When AgZnCdTlS4 in Aem2 is calculated with CAM-B3LYP, the computed band gap Eg is 4.01 eV.
When cubic PdHf3 in Pm-3n, no. 223 is calculated with r2SCAN, the Poisson's ratio νH in the Hill approximation is 0.388, the longitudinal sound speed in the polycrystalline material is 3.647 km s⁻¹, the S-wave velocity of the polycrystalline material is 1.561 km s⁻¹ and the θD^el is 194.6 K.
We ran PBEsol on CaZn7O12 in Im-3 and found that its reflectance R at λ = 589 nm is 63.32 %, its refractive index at a wavelength of 589 nm is 0.901, its k (589 nm) is 2.492, its refractive index at a wavelength of 193 nm is 1.783 and its k (193 nm) is 0.375.
We ran LDA on monoclinic K3SiTe3 in C2/m, no. 12 (remark: doubtful: it includes the strain energy of another functional's geometry) and found that its enthalpy of formation is -0.81 eV/atom.
When cubic NiUSr2O6 in Fm-3m, no. 225 is calculated with TASK (remark: doubtful), the hole effective mass mh* harmonically averaged over directions is 2.479 m_0.
When CuPS3 in C2/m (C2/m order with 43% unlike pairs) is calculated with BEEF-vdW (remark: doubtful: it includes the strain energy of another functional's geometry), the energy relative to the C2/m ordering with 57% unlike pairs is 200 meV/atom.
We ran PBEsol on TiSi4C5 in R3m (+2% uniaxial strain along [1-100], other dimensions held) and found that its computed Eg^dir is 1.281 eV.
We ran rigid-ion Morse (force field) on orthorhombic SnSi2O6 in C222, no. 21 (P2 configuration, 67% heteroatomic pairs) and found that its atomic volume is 16.8 A^3/atom.